Computed values

DFT-HSE06 predicts that the random-alloy phase of BaGe0.875Si0.125O3 [P212121, orthorhombic] has a theoretical E_gap with SO coupling of 5.51 eV, a theoretical minimum direct energy gap of 5.70 eV and a theoretical E_g bowing factor of 0.86 eV.
DFT-HSE06 gives the random-alloy phase of Zr0.5Hf0.5Se3 [P21/m, monoclinic] a theoretical E_gap with SO coupling of 0.95 eV, a theoretical minimum direct energy gap of 1.34 eV and a theoretical E_g bowing factor of -0.04 eV.
DFT-HSE06 predicts that a random alloy of YLaO3 [Ia-3] has a theoretical E_gap with SO coupling of 5.15 eV, a theoretical minimum direct energy gap of 5.33 eV and a theoretical E_g bowing factor of 0.55 eV.
DFT-HSE06 predicts that the random-alloy phase of W0.359Mo0.641S2 [R3m, rhombohedral] has a theoretical E_gap with SO coupling of 1.47 eV, a theoretical min. direct E_g (sampled k-points) of 2.17 eV and a theoretical E_g bowing factor of 0.09 eV.